The etch step (*Si)3Si• + SF4(g) → (*Si)3SiF + SF3(g) (the dangling bond taking F from SF4) on Si(111) terminated with one F per outermost Si atom (1.15 nm^2 surface supercell) was studied in transition-state theory on rev-vdW-DF2//r2SCAN+rVV10 (remark: r2SCAN+rVV10 missed its lab check on barriers; semilocal DFT tends to lower or remove radicals' barriers), where its log10 of the rate per vacant site in s⁻¹ for barrier crossing from the gas phase, 1 Torr and 250 °C equals 4.0 and its log10 of the rate per vacant site in s⁻¹ for barrier crossing from the gas phase, 1 Torr and 600 °C equals 3.4.